DFT results

r2SCAN+rVV10 run on monoclinic HfO2, space group P21/c, doped with neodymium (6.25% of cation sites) and containing 1.56% compensating oxygen vacancies, Hf30Nd2O63 SQS supercell, one configuration, matched to the polar phase's (001) plane at 0% biaxial strain, own lowest-energy orientation finished: average Bader charge per Nd atom = 2.19 e, average Bader charge per Hf atom = 2.72 e, average Bader charge per O atom = -1.36 e